Simulation summary

r2SCAN+U gives orthorhombic CaFe4O6 (Cmcm) a field gradient Vzz (Ca) of 3.08 ×10²¹ V/m², a field gradient's asymmetry (Ca) of 0.12, a quadrupole coupling size (Ca) of 3.04 MHz and a highest NQR line (Ca) of 0.651 MHz.
r²SCAN gives tetragonal LaCuAgSi2 (I-4m2) a field gradient Vzz (La) of 3.33 ×10²¹ V/m², a field gradient's asymmetry (La) of 0.00, a quadrupole coupling size (La) of 16.6 MHz, a highest NQR line (La) of 3.56 MHz, a field gradient Vzz (Cu) of -1.33 ×10²¹ V/m² and a field gradient's asymmetry (Cu) of 0.00.
r2SCAN+rVV10 predicts that triclinic Ra(OH)At·4H2O (P-1) has a field gradient Vzz (Ra) of 20.5 ×10²¹ V/m², a field gradient's asymmetry (Ra) of 0.20, a field gradient Vzz (At) of 10.1 ×10²¹ V/m² and a field gradient's asymmetry (At) of 0.66.
r²SCAN predicts that orthorhombic SrMgSn2 (Pnma) has a field gradient Vzz (Sr) of 2.19 ×10²¹ V/m², a field gradient's asymmetry (Sr) of 0.25, a quadrupole coupling size (Sr) of 16.2 MHz, a highest NQR line (Sr) of 2.68 MHz, a field gradient Vzz (Mg) of 0.63 ×10²¹ V/m² and a field gradient's asymmetry (Mg) of 0.38.
r2SCAN+rVV10 predicts that triclinic C10H7Br5O (P-1) has a field gradient Vzz (O) of -20.4 ×10²¹ V/m², a field gradient's asymmetry (O) of 0.81, a quadrupole coupling size (O) of 12.6 MHz and a highest NQR line (O) of 3.45 MHz.
r²SCAN gives tetragonal La2Rh5Zn2Bi (P4/mbm) a field gradient Vzz (La) of 9.50 ×10²¹ V/m², a field gradient's asymmetry (La) of 0.86, a quadrupole coupling size (La) of 47.3 MHz, a highest NQR line (La) of 9.34 MHz, a field gradient Vzz (Zn) of -7.20 ×10²¹ V/m² and a field gradient's asymmetry (Zn) of 0.17.
r2SCAN+U+rVV10 gives trigonal RbLiMn2I8 (P-3) a field gradient Vzz (Rb) of -0.07 ×10²¹ V/m², a field gradient's asymmetry (Rb) of 0.00, a quadrupole coupling size (Rb) of 0.233 MHz, a highest NQR line (Rb) of 0.116 MHz, a field gradient Vzz (Li) of 0.00 ×10²¹ V/m² and a field gradient Vzz (Mn) of 0.08 ×10²¹ V/m².
r2SCAN+rVV10 predicts that trigonal BaPb2(BO3)2 (P-3) has a field gradient Vzz (Ba) of -12.1 ×10²¹ V/m², a field gradient's asymmetry (Ba) of 0.00, a quadrupole coupling size (Ba) of 69.1 MHz, a highest NQR line (Ba) of 34.5 MHz, a field gradient Vzz (Pb) of -35.4 ×10²¹ V/m² and a field gradient's asymmetry (Pb) of 0.00.